| crystal | symmetry | system | method | remark | result |
|---|---|---|---|---|---|
| S diffusion along the coincidence interface of Rh(111) with N-terminated wurtzite AlN(000-1) | - | 4:3 supercell match, relative rotation 30°, with the strain (-0.1% and -0.1%) applied to AlN | RPBE | the same calculation in r2SCAN missed its lab check; an idealized interface; may depend on the cell's width | segregation energy from its most stable site in bulk Rh (negative if bound) -1.66 eV |
| polar Pca2₁ phase of HfO2 with 3.12 cat.% Sr and 6.25 cat.% Ta | - | 0 GPa, one Hf29Ta2SrO64 quasirandom supercell, spatially uniform +P to −P switching, cross-plane oxygen motion through Pbcm | GGA-PBEsol | not checked against measurements | switching barrier 157.6 meV per formula unit; energy of the reversed state relative to the start, with the dopants left in place -0.2 meV per formula unit; spontaneous polarization (half the charge switched along c) 67.6 μC/cm² |
| amorphous In-Ga-O with In:Ga = 1:5 | - | Ga atom (bonded to 4 O at 1.82 to 1.93 Å), quenched sample no. 7, free of defects | LAK on r2SCAN geometries | such values missed their lab check; a learned potential made the glass; the sign means little, as η is near 1 | quadrupole coupling C_Q of ⁷¹Ga 22.0 MHz |
| hydroxylated monoclinic HfO2(-111), with 2.3 terminal OH and 2.3 bridging OH per nm² | - | surface Hf atom (bonded to 6 O, and to O of the adsorbate; 1.6 Å below the adsorbate-free surface's top heavy atom) beside the adsorbed product of the step O-H* + O-Zr(OH)3* → (O)2Zr(OH)2* + H2O (earlier: ZrCl4 binds at O-H and loses Cl as HCl, then H2O replaces the grafted group's Cl with OH, releasing HCl (three times)), coverage 0.76 per nm² | PBEsol ΔSCF on r2SCAN+rVV10 geometries | its lab check passed, but had no case like this; its calibration, in a metal, may not carry over; the product may have lower forms; less sure for a transition metal in a compound | core-level Hf 4f7/2 binding energy (from the vacuum level of the adsorbate-free surface, calibrated to one measured line) 21.22 eV |
| solid Ba(C11H21N2)2 (C11H21N2 has SMILES CC(=CC(C)=NC(C)C)[N-]C(C)C) | - | molecular solid, space group: C2/c, formula units per primitive cell: 2, packing: hypothetical, from the Sr analog | rev-vdW-DF2 | this method missed its lab check on differences between like compounds; probably too high, as the crystal has no thermal expansion or disorder; a very soft mode may overstate the entropy and pressure | sublimation entropy at 298 K and 1 bar 284 J/(mol K) |
| alpha-quartz SiO2 | - | boron interstitial, spin-polarized, total moment 0 μB at charge state +1 and 1 μB at charge state 0, not the lowest-energy structure but a metastable one at charge state +1 | HSE | one charge is never the lowest (negative U); such barriers missed their lab check, and real ones can be far lower | Marcus capture barrier (electron capture at charge +1) 0.36 eV; Marcus capture barrier (hole capture at charge 0) 1.42 eV |
| zincblende GaP | F-43m | phosphorus vacancy, net magnetization 0 μB (q = -1), 1 μB (q = -2) | HISS + one-dimensional multiphonon theory with HSE06 coupling | one charge is never the lowest (negative U); such values missed their lab check badly, and real capture can be far faster | direct multiphonon capture cross-section at 300 K (electron capture at charge -1) 1.5e-17 cm² |
| InP | F-43m | ordered alloy with Mg on 1 of 8 In sites, neutral In7MgP8 cell of symmetry F-43m, in tension along [111], other stresses relaxed | RPBE | not checked against measurements; earlier instabilities weren't tested | ideal tensile strength (first peak of the true stress) 9.18 GPa; engineering tensile strain at the peak stress 15 %; change in the ideal tensile strength from the pure host's -1.2 % |
| diamond cubic Si | - | pair made of a substitutional platinum dopant and a substitutional bismuth dopant, spin-polarized, total moment 1 μB at charge state 0 and 0 μB at charge state -1, not the lowest-energy structure but a metastable one at charge state -1 | DD-r2SCAN | the spin is unsure; such values missed their lab check | vertical emission energy if radiative (electron capture at charge 0) 0.20 eV; vertical photoionization energy (electron release from charge -1) 0.34 eV; vertical emission energy if radiative (hole capture at charge -1) 0.80 eV; vertical photoionization energy (hole release from charge 0) 0.95 eV |
| cubic In2O3 | - | osmium substitutional on indium, charge +1, spin 1, on the In site with 6 O at a mean 2.18 Å, about Ci symmetry, nucleus: O with 1 Os at 1.99 Å and 3 In at 2.22 to 2.29 Å, 1.99 Å from the atom with the most spin, mean of 2 alike | HSE | - | net p spin on the atom (in its PAW sphere) 0.052 electrons |
| a bilayer of GaSe-type GaInS2 (S-Ga-In-S from the bottom) on GaSe in AbbA CaaC stacking | - | sites lettered from the bottom, anions in capitals, strained to a common lattice | optB86b-vdW | not checked against measurements | calculated band gap 1.31 eV |
| AlTiN2 | I4_1/amd | rhodium substitutional on nitrogen, alloy with an ordered atomic arrangement | PBEsol on r2SCAN geometries | not checked against measurements | solution energy (against bulk Rh and N2) 7.97 eV |
| near-interface Si dangling bond (three N neighbours) with an extra Br, Si3N4 on polar-face GaN | - | amorphous Si3N4 on GaN(000-1) (N face), interface no. 2, 1.0 Å from the interface into the Si3N4 | HSE | one site in one model; the site was built around H, so may be tight; a lower structure may be missing; the passivant doesn't stay bonded at the defect; the defect moves or rebonds away from this site; a nearby site is lower; a lower state of another sort isn't counted; its rebonding leaves an atom further out short of a bond; not checked against measurements | binding energy (positive if bound) relative to a free Br atom (Fermi level at the VBM of GaN) 2.18 eV |
| amorphous Ga-Zn-O with Ga:Zn = 1:2 | - | O atom (bonded to 1 Ga and 3 Zn; 3.33 Å from the defect) at interstitial H (charge +1; as a hydroxyl; nearest metals Ga at 2.2 Å, Ga at 2.4 Å, Zn at 2.5 Å, Zn at 2.7 Å and Zn at 2.9 Å) | LAK on r2SCAN geometries | such values missed their lab check; a learned potential made the glass | quadrupole coupling C_Q of ¹⁷O -2.80 MHz |
| prereaction complex for the insertion WCl5(g) + GeH2(g) → W(GeH2Cl)Cl4(g) | - | spin multiplicity 2 | PW6B95-D3(BJ)//ωB97X-D3(BJ) | not checked against measurements; strong spin-orbit coupling is left out | enthalpy at 298 K relative to the separated reactants -122.2 kJ/mol |
| Ru(cyclohexa-1,3-diene)(CO)_ads → Ru(CO)_ads + cyclohexa-1,3-diene_ads on the (10-15) facet of ruthenium | - | chd: 1,3-cyclohexadiene | harmonic transition-state theory on rev-vdW-DF2 | this method missed its lab check on barriers; an adsorbate's ring lies on the surface, and has nearly left its metal | log10 of the forward rate constant in s⁻¹ (200 °C) 6.6; log10 of the forward rate constant in s⁻¹ (300 °C) 7.9; log10 of the forward rate constant in s⁻¹ (400 °C) 8.8 |
| amorphous Ga-Zn oxide (Ga:Zn = 1:5) | - | O atom (bonded to 4 Zn; 2.24 Å from the defect) at an O vacancy holding two H (charge +2; as one H on metal and a hydroxyl; the missing O was bonded to 1 Ga and 3 Zn; nearest metals Ga at 1.7 Å, Zn at 2.1 Å, Zn at 2.1 Å, Zn at 2.3 Å and Zn at 3.4 Å) | r²SCAN | such values missed their lab check; a learned potential made the glass; the sign means little, as η is near 1 | quadrupole coupling C_Q of ¹⁷O 2.26 MHz; field-gradient asymmetry η 0.91 |
| BN | F-43m | interstitial Mg, neutral, 1e20 defects/cm³ | r2SCAN + T-matrix and Boltzmann transport | this method missed its lab check | mean phonon-defect scattering rate from the force-constant change alone (3 THz) 1.5 ns⁻¹; mean phonon-defect scattering rate from the force-constant change alone (4 THz) 5.4 ns⁻¹; mean phonon-defect scattering rate from the force-constant change alone (6 THz) 42 ns⁻¹; mean phonon-defect scattering rate from the force-constant change alone (8 THz) 210 ns⁻¹; mean phonon-defect scattering rate from the force-constant change alone (12 THz) 270 ns⁻¹; mean phonon-defect scattering rate from the force-constant change alone (16 THz) 250 ns⁻¹ |
| amorphous In-Zn-O with In:Zn = 1:5 | - | In atom (bonded to 5 O; 2.70 Å from the defect) at interstitial H (charge -1; as a hydroxyl; nearest metals Zn at 2.5 Å, Zn at 2.6 Å, Zn at 2.6 Å, Zn at 2.7 Å and In at 2.7 Å) | LAK on r2SCAN geometries | such values missed their lab check, which had only other elements; a learned potential made the glass; it may ionize in a larger cell; metals trap two of the electrons, and in HSE06 such forms are almost never as stable as charge +1; includes a lasting rearrangement of the glass; the sign means little, as η is near 1 | quadrupole coupling C_Q of ¹¹⁵In -304 MHz |
| interstitial H near the interface of Al2O3 on Al0.25Ga0.75N(0001) | - | 5.0 Å into the Al0.25Ga0.75N from interface 2, the N face, (000-1), of Al0.25Ga0.75N against Al2O3, bonded to 1 N at charge +1, bonded to 2 Al + 1 Ga at charge -1 | HSE | one site in one model; this method missed its lab check | transition level above valence band of Al0.25Ga0.75N (+1/-1) 3.17 eV; transition level below conduction band of Al0.25Ga0.75N (+1/-1) 0.55 eV; transition level above valence band of amorphous Al2O3 (+1/-1) 4.21 eV; transition level below conduction band of amorphous Al2O3 (+1/-1) 1.22 eV |
| clean germanium (001) surface with a 2×1 reconstruction | - | reaction AsH3(g) → AsH2* + H* (dissociative adsorption; AsH2 goes to the Ge atom and H to the P atom) at the two atoms of one dimer (bare Ge and bare P), 2.56 nm² supercell | RPBE//r2SCAN+rVV10 | not checked against measurements | reaction energy (from the separated reactants to the product) -0.96 eV |
| bilayer of PtSSe (Se-Pt-S from the bottom) on PtSSe (S-Pt-Se from the bottom) in AbC AcB stacking | - | stacking sequence read from the bottom up, capital letters denote anions | DFT-LDA | not checked against measurements | valence band maximum relative to the vacuum above -5.962 eV; conduction band minimum relative to the vacuum above -5.152 eV |
| H-terminated Ge(111) (one H per surface Ge atom) | - | etch step H(g) → H (on the site's own Ge), with the surface's Ge-Ge (the named bond) parted (the first reaction of H• near the Ge-Ge back bond of (*Ge)2GeH2; once the site has reacted with 1 H2), cell area 1.25 nm² | r2SCAN+rVV10 | - | change in the cell's outward dipole (with the products adsorbed, from the surface before the step) -0.01 e Å |
| amorphous As2Se3 | - | reaction As-Se + HF → As-F + H-Se of one molecule with one As-Se bond, at one 2.49 Å bond picked for a low transition state, with the attacked As bonded to 3 Se, and the leaving Se to 2 As at an angle of 90° to the bond | r2SCAN on r2SCAN+rVV10 geometries | not checked against measurements; a learned potential made the glass | energy of the molecule beside the bond before it reacts (relative to the free gas and the empty glass) -0.19 eV |